First-principles data

| Compound | Symmetry | System | Theory | Remark | Result | experimental value |
|---|---|---|---|---|---|---|
| AlGa3In4P8 | Cm | - | r²SCAN | - | lattice constant a 13.91 Å; lattice constant b 8.036 Å; lattice constant c 8.051 Å | - |
| CdLi2Se3SiTe | Cm | - | GGA-PBEsol | - | lattice constant a 8.323 Å; lattice constant b 8.154 Å; lattice constant c 7.108 Å; density 4.329 g/cm³; mean distance to the nearest neighbour 2.416 Å; mean distance from Se to its 4 nearest neighbours 2.496 Å | - |
| Ba3SSe2 | C2/c | - | HSE | - | lattice constant a 8.037 Å; lattice constant b 13.92 Å; lattice constant c 8.032 Å | - |
| B-type Gd2O3 | - | calcium on the gadolinium site (Ca_Gd) (site 2 of 3), 1/12 substitution | GGA-PBEsol | - | lattice constant a 13.98 Å; lattice constant b 3.533 Å; lattice constant c 8.690 Å; mean distance from the doped site to its 7 nearest neighbours 2.442 Å; change in volume per atom -0.307 % | - |
| Co5GaNi2 | Amm2 | - | r²SCAN | - | lattice constant a 4.059 Å; lattice constant b 4.920 Å; lattice constant c 8.798 Å | - |
| Mg2HfZn3 | P4/mmm | - | r²SCAN | - | lattice constant a 3.159 Å; lattice constant c 10.40 Å; density 6.773 g/cm³; mean distance to the nearest neighbour 2.819 Å; shortest distance between two atoms 2.811 Å | - |
| 2H-NbSe2 | P63/mmc | platinum on the niobium site (Pt_Nb), 1/8 substitution | rVV10 | - | lattice constant a 3.483 Å; lattice constant c 13.00 Å; mean distance from the doped site to its 6 nearest neighbours 2.675 Å; change in volume per atom -1.171 % | - |
| ClMoO4Sm | C2/m | nitrogen on the oxygen site (N_O) (site 1 of 3), x_N = 12.5% | GGA-PBEsol | - | lattice constant a 10.36 Å; lattice constant b 7.377 Å; lattice constant c 6.864 Å; mean distance from the doped site to its nearest neighbour 1.782 Å; change in volume per atom -0.746 % | - |
| O8SiSn6 | F-43m | germanium on the tin site (Ge_Sn), x_Ge = 4.17% | HSE | doubtful: the cells may differ in a second way, such as a distortion that only some of them made, so their differences needn't come from the stated change | lattice constant a 10.43 Å; change in volume per atom 1.550 % | - |
| As5Ga8P2Sb | Pm | silicon on the gallium site (Si_Ga) (site 5 of 8), 1/16 substitution | r²SCAN | - | lattice constant a 6.898 Å; lattice constant b 4.040 Å; lattice constant c 13.10 Å; mean distance from the doped site to its 4 nearest neighbours 2.406 Å; change in volume per atom 0.007 % | - |
| OZr3 | P6322 | bromine on the oxygen site (Br_O), 1/6 substitution | r²SCAN | - | lattice constant a 5.720 Å; lattice constant c 5.325 Å; mean distance from the doped site to its 6 nearest neighbours 2.580 Å; change in volume per atom 4.987 % | - |
| D019 MoCo3 | P63/mmc | - | GGA-PBEsol | - | lattice constant a 5.039 Å; lattice constant c 4.030 Å | a = 5.12, c = 4.11 Å (D0_19) |
| GeHfPd | P31m | bismuth on the germanium site (Bi_Ge) (next to 6 Hf and 3 Pd), 1/9 substitution | r²SCAN | - | lattice constant a 6.795 Å; lattice constant c 3.890 Å; mean distance from the doped site to its 9 nearest neighbours 2.865 Å; change in volume per atom 2.576 % | - |
| MnO4Pd | P21/c | - | r²SCAN | - | lattice constant a 5.431 Å; lattice constant b 4.363 Å; lattice constant c 5.413 Å | - |
| FeNi5 | P2/m | - | r²SCAN | - | lattice constant a 3.507 Å; lattice constant b 3.513 Å; lattice constant c 5.507 Å; density 9.018 g/cm³; mean distance to the nearest neighbour 2.457 Å; mean distance from Fe to its 12 nearest neighbours 2.473 Å | - |
| C6NbZr5 | C2/m | - | r²SCAN | - | lattice constant a 5.719 Å; lattice constant b 9.902 Å; lattice constant c 5.716 Å | - |
| AgIrMo5Ti | Pmm2 | magnesium on the silver site (Mg_Ag), 1/4 substitution | r²SCAN | - | lattice constant a 4.998 Å; lattice constant b 5.016 Å; lattice constant c 4.977 Å; mean distance from the doped site to its 12 nearest neighbours 2.787 Å; change in volume per atom -0.127 % | - |
| Cu2CdSnTe4 | I-42m | Si substituting for Cd, 1 in 4 | r²SCAN | - | lattice constant a 6.277 Å; lattice constant c 12.22 Å; mean distance from the doped site to its 4 nearest neighbours 2.565 Å; change in volume per atom -0.502 % | - |
| ordered GaTe0.375Se0.625 | Pm | chlorine on the tellurium site (Cl_Te) (site 1 of 3), 1/6 substitution | r2SCAN+D3(BJ) | - | lattice constant a 6.686 Å; lattice constant b 3.861 Å; lattice constant c 16.39 Å; mean distance from the doped site to its 3 nearest neighbours 2.575 Å; change in volume per atom -1.236 % | - |
| TiTa2W8 | C2/m | - | r²SCAN | - | lattice constant a 16.27 Å; lattice constant b 3.175 Å; lattice constant c 7.155 Å; density 17.54 g/cm³; mean distance to the nearest neighbour 2.733 Å; β of the conventional cell 105.5 ° | - |
| MgCd4S3Se2 | Cm | Hg substituting for Cd (site 4 of 4), 1 in 16 | HSE | - | lattice constant a 21.84 Å; lattice constant b 4.210 Å; lattice constant c 5.943 Å; mean distance from the doped site to its 4 nearest neighbours 2.595 Å; change in volume per atom 0.088 % | - |
| Ta7W5 | Cmmm | - | r²SCAN | - | lattice constant a 6.479 Å; lattice constant b 19.56 Å; lattice constant c 3.222 Å | - |
| SSe7Sn2Ti2 | P3m1 | - | r2SCAN+D3(BJ) | - | lattice constant a 3.682 Å; lattice constant c 24.38 Å | - |
| Nb2MoZn | P4/mmm | Hf substituting for Nb, 1 in 16 | r²SCAN | - | lattice constant a 3.285 Å; lattice constant c 6.110 Å; mean distance from the doped site to its 14 nearest neighbours 2.982 Å; change in volume per atom 0.536 % | - |
| O11Sn4Sr4 | Pm | - | r²SCAN | - | lattice constant a 5.796 Å; lattice constant b 7.876 Å; lattice constant c 5.825 Å | - |
| SrCa7 | Fm-3m | K substituting for Sr, 1 in 4 | r²SCAN | - | lattice constant a 11.29 Å; mean distance from the doped site to its 12 nearest neighbours 4.021 Å; change in volume per atom 0.397 % | - |
| Ni2AuSn | I4/mmm | - | GGA-PBEsol | - | lattice constant a 5.803 Å; lattice constant c 6.769 Å | - |
| SrSnF6 | Fm-3m | Ga substituting for Sn, 1 in 4 | r²SCAN | - | lattice constant a 8.720 Å; mean distance from the doped site to its 6 nearest neighbours 1.891 Å; change in volume per atom -1.227 % | - |
| Na2AgSbBr6 | R3 | S substituting for Br (site 1 of 2), 1 in 24 | r²SCAN | - | lattice constant a 7.244 Å; lattice constant c 19.57 Å; mean distance from the doped site to its 4 nearest neighbours 2.690 Å; change in volume per atom -0.887 % | - |
| Ba5Sr2Ca5 | C2/m | K substituting for Sr, 1 in 6 | r²SCAN | - | lattice constant a 14.24 Å; lattice constant b 6.751 Å; lattice constant c 14.17 Å; mean distance from the doped site to its 14 nearest neighbours 4.442 Å; change in volume per atom 0.724 % | - |
| NbRh5Zr6 | C2/m | - | r²SCAN | - | lattice constant a 8.135 Å; lattice constant b 13.86 Å; lattice constant c 4.632 Å | - |
| AuNa2Rb3Sb2 | R-3m | - | r²SCAN | - | lattice constant a 5.801 Å; lattice constant c 28.31 Å | - |